Simulation summary

hybrid DFT (HSE06) run on InGa3Se4Te2 (space group Cm) finished: computed band gap = 1.5 eV
DFT (PBEsol) run on Ru2CuAg (space group Pmmm) finished: transverse speed of sound in a polycrystal = 2.355 km/s, elastic Debye temperature = 328.8 K